First-principles data

K₂TaNbS₆ (No. 123) | SevenNet-l3i5 (machine-learned potential) | enthalpy of formation: -0.96 eV/atom